Simulation summary

Formula	Symmetry	System	Functional	Remark	Result
TiCuNa2S4	P-6m2	Ta incorporated on the Ti sublattice, sublattice concentration 1/4	AM05	doubtful	mean density of states in a window of roughly ±0.4 eV centred on EF 0.516 states/eV per atom
TaScB4	Pmmm	neutral Ta vacancy, supercell size: 24 atoms	LDA	-	mean density of states in a window of roughly ±0.4 eV centred on EF 0.201 states/eV per atom
Nb2TaCN2	Immm	-	LDA (VWN)	-	mean density of states in a window of roughly ±0.4 eV centred on EF 0.435 states/eV per atom
WNbSe3Te	P3m1	Bi incorporated on the W sublattice, sublattice concentration 1/4	r2SCAN+SOC	doubtful: the average over energy may be far from the value at the Fermi level itself, and can even change the other way	mean density of states in a window of roughly ±0.4 eV centred on EF 0.495 states/eV per atom
Co2LiO4	P2/m	-	r2SCAN	doubtful	mean density of states in a window of roughly ±0.4 eV centred on EF 0.320 states/eV per atom; spin polarisation near the Fermi level -81.70 %
FeRuPbSrO6	F-43m	-	AM05	-	mean density of states in a window of roughly ±0.4 eV centred on EF 0.519 states/eV per atom; spin polarisation near the Fermi level 31.25 %; largest local spin magnetic moment μ_spin 3.670 μ_B
WSiC2	P3m1	under -0.5% of biaxial strain in the (0001) plane (on the ordered crystal's own axes)	PBEsol	-	mean density of states in a window of roughly ±0.4 eV centred on EF 0.337 states/eV per atom
Hf2Zr3NbN6	P2/m	O substituting for N (next to 1 Hf, 1 Nb and 4 Zr), 1 in 12	PBE	-	mean density of states in a window of roughly ±0.4 eV centred on EF 0.321 states/eV per atom
AgMg	R-3m	-	PBEsol	-	mean density of states in a window of roughly ±0.4 eV centred on EF 0.319 states/eV per atom
RhMo	R-3m	Ni incorporated on the Rh sublattice, -1% biaxial strain in the (0001) plane (cubic {111}), 1 in 16 substituted	PBEsol	-	mean density of states in a window of roughly ±0.4 eV centred on EF 0.960 states/eV per atom
face-centered cubic Ru	-	-	AM05	-	mean density of states in a window of roughly ±0.4 eV centred on EF 1.114 states/eV per atom
SnIn2BiCu2Au3	P3m1	-	LDA	-	mean density of states in a window of roughly ±0.4 eV centred on EF 0.328 states/eV per atom
ordered TaTeSe0.5S0.5	P3m1	-	rev-vdW-DF2	-	mean density of states in a window of roughly ±0.4 eV centred on EF 0.584 states/eV per atom; Ta2Se3S–Ta2Te3S mixing energy (P3m1 endmembers as reference) 5.595 meV per atom
ordered Zr0.5Ti0.5Si2	F222	Ta incorporated on the Zr sublattice, sublattice concentration 1/6	PBEsol	-	mean density of states in a window of roughly ±0.4 eV centred on EF 0.336 states/eV per atom
NaAlSi	P4/nmm	Ga substituting for Si, 1 in 8	LDA	-	mean density of states in a window of roughly ±0.4 eV centred on EF 0.180 states/eV per atom
WAs2	C2/m	neutral As vacancy (6-fold site), supercell size: 36 atoms	PBE	-	mean density of states in a window of roughly ±0.4 eV centred on EF 0.479 states/eV per atom